Crystal; Symmetry; Case; Theory; Remark; Result
tetragonal ScCoBN; P4/nmm; (100) surface plane, 4.9 Å slab; vdW-DF3-opt2; doubtful: it includes the strain energy of another functional's geometry; surface energy per unit area 2.75 J/m²
trigonal Ti8C3P2N3; P-3m1; S on the P site, doped with 16.7% sulfur; DFT (PBEsol); -; DOS within ~0.4 eV of EF 0.316 states/eV per atom
hexagonal Sc4SnN2S; P-6m2; -; r2SCAN meta-GGA; -; "unit cell dimension a 3.329 Å; unit-cell edge length c 13.05 Å"
Pb4S2SeTe; Pm; neutral Pb vacancy (next to 1 S, 4 Se and 1 Te), 32-atom cell, from the pure elements; DFT-LDA; doubtful: it includes the strain energy of another functional's geometry; E_form 2.33 eV
orthorhombic Ca2Pd3AgSb4 (calcium palladium silver antimonide); C222; Zn on the Pd site (5-fold site), 1 of 9 replaced; DFT (PBEsol); -; ΔE_sub 1.00 eV
rhombohedral Mo4Se7S; R3m; sheet, thickness of 2 layers; HSEsol; doubtful; ionization energy 5.52 eV
tetragonal RuPt2 intermetallic; I4/mmm; (001) surface plane, 5.8 Å slab; WC; -; computed electronic band gap 0.00 eV
rhombohedral Ti4NbMo3C4 (titanium niobium molybdenum carbide); R3m; -; r2SCAN+SOC; -; DOS within ~0.4 eV of EF 0.752 states/eV per atom